Simulation summary

Q: What does DFT-PBEsol give for Ni7 Pt1 [Cmmm, orthorhombic] (+0.8% biaxial strain in the (001) plane)?
A: The electronic density of states near the Fermi level (within about 0.2 eV) is 1.616 states/eV per atom, the spin polarization near E_F is -76.46 %, the largest single-site spin moment (m_max) is 0.660 μ_B, the energy relative to the unstrained structure is 1.154 meV/atom and the direction-averaged in-plane stress σ_ip (positive for tension) is 2.110 GPa.

Q: What does SevenNet-l3i5 (machine-learned potential) give for Al2 As1 Ga1 In1 Sb3 [Pm, monoclinic]?
A: The volume per atom is 30.0 Å³/atom.

Task: estimate the DFT-r2SCAN result for Cu3Ag3In2 [R-3m].
Answer: unit cell dimension a 5.729 Å, lattice parameter c 13.72 Å, theoretical density 9.503 g/cm³, mean nearest-neighbour (NN) spacing 2.822 Å, shortest Cu nearest-neighbour distance 2.822 Å and largest Cu–ligand distance in the first coordination shell 2.864 Å

Task: estimate the r2SCAN0 result for Sn4GeTe5 [R-3m].
Answer: computed band gap 0.76 eV

Task: estimate the DFT-PBEsol result for C1 In1 Lu3 [Pm-3m, cubic] (-0.8% biaxial strain in the (110) plane).
Answer: electronic density of states near the Fermi level (within about 0.2 eV) 0.141 states/eV per atom, energy relative to the unstrained structure 2.032 meV/atom and direction-averaged in-plane stress σ_ip (positive for tension) -1.812 GPa

Q: What does PET-OMat-S (machine-learned potential) give for Al1 Mn1 Ru1 Zr1 [F-43m, cubic] (-0.8% uniaxial strain along [001])?
A: The energy relative to the unstrained structure is 0.490 meV/atom and the uniaxial stress σ (positive in tension) is -1.224 GPa.

Task: estimate the DFT-r2SCAN result for Mn4 Pb1 Sc4 Si3 [I4mm, tetragonal] (no spin) (remark: doubtful: it includes the strain energy of another functional's geometry).
Answer: energy relative to the FM-initialized state 574.9 meV per Mn atom

Task: estimate the DFT-PBEsol result for Al1 V2 [I4/mmm, tetragonal].
Answer: bulk elastic modulus 159 GPa

Q: What does DFT (LDA) give for C6H4Se4 [P21/c]?
A: The computed band gap is 1.07 eV.

Task: estimate the r2SCANh result for Al4 As5 Bi1 In2 [P3m1, trigonal] (-2.25% biaxial strain in the (0001) plane).
Answer: computed band gap 0.65 eV

Q: What does mBEEF give for VIn3O6 [R3] (spins alternating (10-11) planes)?
A: The largest single-site spin moment (m_max) is 1.899 μ_B.

Task: estimate the DFT-PBEsol result for Cu1 Ta1 Ti2 [I4/mmm, tetragonal].
Answer: theoretical density 9.067 g/cm³, mean nearest-neighbour (NN) spacing 2.745 Å, unit cell dimension a 4.026 Å, lattice parameter c 15.38 Å and mean bond length between the Cu site and its 8 nearest neighbours 2.718 Å